Crystal	Case	Method	Remark	E_d (any lasting lattice damage) [eV]	Displacement threshold energy E_d for creating a Frenkel pair of any atom [eV]
Si2N2O	lattice O atom given an initial recoil energy, sinoite structure, axes c < b < a, PKA bonded to 2 Si, 200-atom supercell, 0 K, recoil about 3° off [010] and 74° from the nearest bond direction, impact parameter 1.6 Å to the Si atom 0.4 Å ahead	r2SCAN molecular dynamics	this method missed its lab check in oxides	18.0	18.0